At the transition-state theory on RPBE//r²SCAN+rVV10 level, the reaction PH3(g) → PH2* + H* (dissociative adsorption) at the two atoms of one dimer (bare C and bare C) on otherwise H-covered diamond(001)-2×1 (1.01 nm² cell) (remark: r2SCAN+rVV10 missed its lab check on barriers; a lower path may exist) shows a log10 of the rate of crossing the barrier in s⁻¹ (from the gas at 1 Torr, per free site, 700 °C) of 1.0, a log10 of the rate of crossing the barrier in s⁻¹ (from the gas at 1 Torr, per free site, 900 °C) of 1.5 and a log10 of the rate of crossing the barrier in s⁻¹ (from the gas at 1 Torr, per free site, 1100 °C) of 2.0. According to transition-state theory on rev-vdW-DF2//r²SCAN+rVV10, the etch step (*CH2)SiF3 + HF(g) → *CH3 + SiF4(g) (HF breaking the last Si-C back bond) on OH-terminated SiO$_{2}$(101) (α-cristobalite, single silanols, 4.9 OH nm⁻²) (1.63 nm² supercell) (remark: r2SCAN+rVV10 missed its lab check on barriers) has a log10 of the rate of crossing the barrier in s⁻¹ (from the gas at 1 Torr, per free site, 25 °C) of -18.6, a log10 of the rate of crossing the barrier in s⁻¹ (from the gas at 1 Torr, per free site, 250 °C) of -9.7, a log10 of the rate of crossing the barrier in s⁻¹ (from the gas at 1 Torr, per free site, 600 °C) of -4.9, a log10 of the rate constant of crossing the barrier in s⁻¹ (from the adsorbed state, 25 °C) of -17.6, a log10 of the rate constant of crossing the barrier in s⁻¹ (from the adsorbed state, 250 °C) of -5.0 and a log10 of the rate constant of crossing the barrier in s⁻¹ (from the adsorbed state, 600 °C) of 1.8. At the transition-state theory on RPBE//r²SCAN+rVV10 level, the reaction O-H* + GeCl4 → O-GeCl3* + HCl (first ligand exchange) on hydroxylated α-Al2O3(0001), with 15.3 bridging OH per nm² (1.37 nm² cell) (remark: r2SCAN+rVV10 missed its lab check on barriers; this method's largest rise lies between other states) shows a log10 of the rate of crossing the barrier in s⁻¹ (from the gas at 1 Torr, per free site, 100 °C) of -15.4, a log10 of the rate of crossing the barrier in s⁻¹ (from the gas at 1 Torr, per free site, 200 °C) of -11.9, a log10 of the rate of crossing the barrier in s⁻¹ (from the gas at 1 Torr, per free site, 300 °C) of -9.6 and a log10 of the rate of crossing the barrier in s⁻¹ (from the gas at 1 Torr, per free site, 400 °C) of -7.9. At the transition-state theory on RPBE//r²SCAN+rVV10 level, the etch step (*N)2(*NH)Si(NH2) + HCl(g) → (*N)2(*NH)SiCl + NH3(g) (HCl replacing NH2) on β-Si$_{3}$N$_{4}$(0001) terminated with 6.0 NH$_{2}$/nm² and 6.0 NH/nm² (surface unit cell of 1.50 nm²) (remark: r2SCAN+rVV10 missed its lab check on barriers; a higher saddle may lie on the way; the saddle covers only a later part of the step) shows a log10 of the rate of crossing the barrier in s⁻¹ (from the gas at 1 Torr, per free site, 250 °C) of -12.2 and a log10 of the rate of crossing the barrier in s⁻¹ (from the gas at 1 Torr, per free site, 600 °C) of -6.2. According to transition-state theory on RPBE//r²SCAN+rVV10, the etch step (*C)3Si• + CH2F2(g) → (*C)3SiF + CH2F(g) (the dangling bond taking F from CH2F2) on (0001) face of 4H-SiC with one hydrogen atom bonded to every surface silicon atom (0.98 nm² supercell) (remark: r2SCAN+rVV10 missed its lab check on barriers; on the hexagonally stacked one of this polytype's two terraces; semilocal DFT tends to lower or remove radicals' barriers) has a log10 of the rate of crossing the barrier in s⁻¹ (from the gas at 1 Torr, per free site, 25 °C) of -12.4, a log10 of the rate of crossing the barrier in s⁻¹ (from the gas at 1 Torr, per free site, 250 °C) of -5.7 and a log10 of the rate of crossing the barrier in s⁻¹ (from the gas at 1 Torr, per free site, 600 °C) of -1.9. According to transition-state theory on rev-vdW-DF2//r²SCAN+rVV10, the etch step CH3F(g) → CH3 (on 1 Ni) + F (on 1 Ni) (CH3F breaking its C-F bond) on clean (100) surface of NiO (surface unit cell of 1.38 nm²) (remark: not checked against measurements; no Hubbard U) has a log10 of the rate of crossing the barrier in s⁻¹ (from the gas at 1 Torr, per free site, 25 °C) of -17.1, a log10 of the rate of crossing the barrier in s⁻¹ (from the gas at 1 Torr, per free site, 250 °C) of -8.2, a log10 of the rate of crossing the barrier in s⁻¹ (from the gas at 1 Torr, per free site, 600 °C) of -3.1, a log10 of the rate constant of crossing the barrier in s⁻¹ (from the adsorbed state, 25 °C) of -11.4, a log10 of the rate constant of crossing the barrier in s⁻¹ (from the adsorbed state, 250 °C) of -0.6 and a log10 of the rate constant of crossing the barrier in s⁻¹ (from the adsorbed state, 600 °C) of 5.3. According to transition-state theory on rev-vdW-DF2//r²SCAN+rVV10, the reaction H2O(g) → OH* + H* (dissociative adsorption; OH goes to the Sn atom and H to the Ge atom) at neighbouring atoms of two dimers in one row (bare Ge and bare Sn) on clean Ge(001) 2×1 (surface cell area 2.56 nm²) (remark: r2SCAN+rVV10 missed its lab check on barriers) has a log10 of the rate of crossing the barrier in s⁻¹ (from the gas at 1 Torr, per free site, 300 °C) of -0.7, a log10 of the rate of crossing the barrier in s⁻¹ (from the gas at 1 Torr, per free site, 400 °C) of -0.2, a log10 of the rate of crossing the barrier in s⁻¹ (from the gas at 1 Torr, per free site, 500 °C) of 0.1, a log10 of the rate constant of crossing the barrier in s⁻¹ (from the adsorbed state, 300 °C) of 5.3, a log10 of the rate constant of crossing the barrier in s⁻¹ (from the adsorbed state, 400 °C) of 6.3 and a log10 of the rate constant of crossing the barrier in s⁻¹ (from the adsorbed state, 500 °C) of 7.0. At the transition-state theory on r²SCAN+rVV10 level, the ligand transfer O* + MoF6 → O-MoF5* + F*, which hands F to a top Ti atom (originally bonded to 5 O) on bare rutile TiO2(110) (1.15 nm² cell) (remark: not checked against measurements; a barrierless path may exist; sensitive to the slab's thickness) shows a log10 of the rate of crossing the barrier in s⁻¹ (from the gas at 1 Torr, per free site, 250 °C) of 4.1 and a log10 of the rate of crossing the barrier in s⁻¹ (from the gas at 1 Torr, per free site, 350 °C) of 3.6. According to transition-state theory on RPBE//r²SCAN+rVV10, the reaction Si2H6(g) → SiH3* + SiH3* (dissociative adsorption; SiH3 goes to the In atom and SiH3 to the As atom) at a threefold atom at the trench's edge and the dimer atom that it bears (bare In and bare As) on clean InAs(001)-β2(2×4) (2.96 nm² cell) (remark: r2SCAN+rVV10 missed its lab check on barriers) has a log10 of the rate of crossing the barrier in s⁻¹ (from the gas at 1 Torr, per free site, 400 °C) of -10.7, a log10 of the rate of crossing the barrier in s⁻¹ (from the gas at 1 Torr, per free site, 550 °C) of -8.4 and a log10 of the rate of crossing the barrier in s⁻¹ (from the gas at 1 Torr, per free site, 700 °C) of -6.8. At the transition-state theory on rev-vdW-DF2//r²SCAN+rVV10 level, the reaction O-SnMe(NMe2)2* + H2O → O-SnMe(NMe2)(OH)* + HNMe2 (co-reactant's ligand exchange; following O-H* + SnMe(NMe2)3 → O-SnMe(NMe2)2* + HNMe2; the grafted Sn is bonded to one O and one OH of the surface) on hydroxylated beta-Ga$_{2}$O$_{3}$ (010) surface with 5.8 terminal and 5.8 bridging OH groups per square nanometre (surface cell area 1.37 nm²) (remark: r2SCAN+rVV10 missed its lab check on barriers; a higher saddle may lie on the way; the barrier may be largely the molecule's release from another site) shows a log10 of the rate of crossing the barrier in s⁻¹ (from the gas at 1 Torr, per free site, 100 °C) of 1.3, a log10 of the rate of crossing the barrier in s⁻¹ (from the gas at 1 Torr, per free site, 200 °C) of 1.3, a log10 of the rate of crossing the barrier in s⁻¹ (from the gas at 1 Torr, per free site, 300 °C) of 1.4, a log10 of the rate of crossing the barrier in s⁻¹ (from the gas at 1 Torr, per free site, 400 °C) of 1.4, a log10 of the rate constant of crossing the barrier in s⁻¹ (from the adsorbed state, 100 °C) of 4.3 and a log10 of the rate constant of crossing the barrier in s⁻¹ (from the adsorbed state, 200 °C) of 6.0. According to transition-state theory on rev-vdW-DF2//r²SCAN+rVV10, the ligand transfer F* + SiCl2(CH3)2 → Cl* + SiFCl(CH3)2, which hands Cl to a top Pb atom (originally bonded to 7 F) on β-PbF$_{2}$ (111) surface (surface unit cell of 1.35 nm²) (remark: r2SCAN+rVV10 missed its lab check on barriers; a barrierless path may exist; a lower path may exist) has a log10 of the rate of crossing the barrier in s⁻¹ (from the gas at 1 Torr, per free site, 150 °C) of 0.0, a log10 of the rate of crossing the barrier in s⁻¹ (from the gas at 1 Torr, per free site, 250 °C) of 0.1, a log10 of the rate of crossing the barrier in s⁻¹ (from the gas at 1 Torr, per free site, 350 °C) of 0.2, a log10 of the rate constant of crossing the barrier in s⁻¹ (from the start of the path, 150 °C) of 8.4, a log10 of the rate constant of crossing the barrier in s⁻¹ (from the start of the path, 250 °C) of 9.0 and a log10 of the rate constant of crossing the barrier in s⁻¹ (from the start of the path, 350 °C) of 9.5. According to transition-state theory on r²SCAN+rVV10, the etch step (*Si)2(*SiH)Si• + CH2F2(g) → (*Si)2(*SiH)SiF + CH2F(g) (the dangling bond taking F from CH2F2) on Si(100)-(2×1):H with one H per dimer atom (1.18 nm² supercell) (remark: this method missed its lab check on barriers; semilocal DFT tends to lower or remove radicals' barriers) has a log10 of the rate of crossing the barrier in s⁻¹ (from the gas at 1 Torr, per free site, 25 °C) of -10.3, a log10 of the rate of crossing the barrier in s⁻¹ (from the gas at 1 Torr, per free site, 250 °C) of -4.7, a log10 of the rate of crossing the barrier in s⁻¹ (from the gas at 1 Torr, per free site, 600 °C) of -1.4, a log10 of the rate constant of crossing the barrier in s⁻¹ (from the adsorbed state, 25 °C) of -2.9 and a log10 of the rate constant of crossing the barrier in s⁻¹ (from the adsorbed state, 250 °C) of 3.7. According to transition-state theory on rev-vdW-DF2//r²SCAN+rVV10, the ligand transfer F* + TiCl4 → Cl* + TiFCl3, which hands Cl to a top Y atom (originally bonded to 8 F) on YF3(010) (1.66 nm² cell) (remark: r2SCAN+rVV10 missed its lab check on barriers; a higher saddle may lie on the way; a lower path may exist; the products lie above the transition state; the saddle may be that of another motion) has a log10 of the rate of crossing the barrier in s⁻¹ (from the gas at 1 Torr, per free site, 150 °C) of 2.1, a log10 of the rate of crossing the barrier in s⁻¹ (from the gas at 1 Torr, per free site, 250 °C) of 1.9, a log10 of the rate of crossing the barrier in s⁻¹ (from the gas at 1 Torr, per free site, 350 °C) of 1.7, a log10 of the rate constant of crossing the barrier in s⁻¹ (from the adsorbed state, 150 °C) of 6.1, a log10 of the rate constant of crossing the barrier in s⁻¹ (from the adsorbed state, 250 °C) of 7.3 and a log10 of the rate constant of crossing the barrier in s⁻¹ (from the adsorbed state, 350 °C) of 8.2. At the transition-state theory on r²SCAN+rVV10 level, the etch step *SnF + HF(g) → *SnF-F + H (on 1 O) (HF splitting its H-F bond; once the site has reacted with 1 HF) on bare rutile SnO2(110) (1.29 nm² cell) (remark: not checked against measurements; a barrierless path may exist; a higher saddle may lie on the way; sensitive to the slab's thickness) shows a log10 of the rate of crossing the barrier in s⁻¹ (from the gas at 1 Torr, per free site, 600 °C) of 4.0, a log10 of the rate constant of crossing the barrier in s⁻¹ (from the adsorbed state, 25 °C) of -1.8, a log10 of the rate constant of crossing the barrier in s⁻¹ (from the adsorbed state, 250 °C) of 4.5 and a log10 of the rate constant of crossing the barrier in s⁻¹ (from the adsorbed state, 600 °C) of 7.9. At the transition-state theory on HSE06-D3(BJ)//r²SCAN+rVV10 level, the etch step (*Ge)GeH2F + H(g) → *Ge• + GeH3F(g) (H• breaking the last Ge-Ge back bond) on Ge(111):H with one H per top Ge (surface unit cell of 1.25 nm²) (remark: this method missed its lab check on barriers; semilocal DFT tends to lower or remove radicals' barriers) shows a log10 of the rate of crossing the barrier in s⁻¹ (from the gas at 1 Torr, per free site, 25 °C) of 1.9, a log10 of the rate of crossing the barrier in s⁻¹ (from the gas at 1 Torr, per free site, 250 °C) of 3.4 and a log10 of the rate of crossing the barrier in s⁻¹ (from the gas at 1 Torr, per free site, 600 °C) of 4.1. At the transition-state theory on r²SCAN+rVV10 level, the reaction N-H* + Si2Cl6 → N-Si(SiCl3)Cl2* + HCl (first ligand exchange; SiCl3 = trichlorosilyl) on TiN(111) with a full monolayer of NH in the next-layer N positions (surface cell area 0.93 nm²) (remark: this method missed its lab check on barriers; a lower path may exist) shows a log10 of the rate of crossing the barrier in s⁻¹ (from the gas at 1 Torr, per free site, 100 °C) of -11.9, a log10 of the rate of crossing the barrier in s⁻¹ (from the gas at 1 Torr, per free site, 200 °C) of -9.5, a log10 of the rate of crossing the barrier in s⁻¹ (from the gas at 1 Torr, per free site, 300 °C) of -7.9, a log10 of the rate of crossing the barrier in s⁻¹ (from the gas at 1 Torr, per free site, 400 °C) of -6.8, a log10 of the rate constant of crossing the barrier in s⁻¹ (from the adsorbed state, 100 °C) of -6.0 and a log10 of the rate constant of crossing the barrier in s⁻¹ (from the adsorbed state, 200 °C) of -2.3.